Calculated properties

r²SCAN+U predicts that Sr<sub>4</sub>Mn<sub>3</sub>O<sub>10</sub> [Cmce] has a D<sub>calc</sub> of 5.24 g/cc and an energy relative to competing phases of 4 meV atom⁻¹.
DD-r²SCANH with spin-orbit coupling gives cubic K<sub>2</sub>Sn<sub>2</sub>O<sub>3</sub> an E<sub>g</sub>^dir − E<sub>g</sub> (DD-r2SCANH) of 0.02 eV.
r2SCAN gives LiCoMnO<sub>4</sub> [Imma] a ΔH<sub>f</sub> of -1.92 eV/atom.
Meep, on r²SCAN with the gap of G0W0 from r²SCAN predicts that 3C-SiC (gap: G0W0, wavelength: 193, period: 100, width: 30, height: 150) has a polarization contrast ratio of the wire grid at a wavelength of 193 nm of 3.5 dB and a WGP transmittance T at λ = 193 nm of 3 %.
r²SCAN's bands fitted to HSE06's (with spin-orbit coupling) gives Ga4GeAs2Se [I-42m] an E<sub>g</sub> used (HSE06+SOC) of 1.29 eV.
a fit to the RPA's screening (on r²SCAN's bands) predicts that CaYAlO4 [I4mm] has an inverse screening length of 1.48 Å⁻¹.
HSE06 predicts that CrO<sub>2</sub> [Pnma] has a calculated E<sub>g</sub> (direct) of 0.80 eV.
HSE06 predicts that Ca<sub>4</sub>Al<sub>2</sub>Si<sub>2</sub>O<sub>11</sub> [C2] has a calculated E<sub>g</sub> (direct) of 6.57 eV.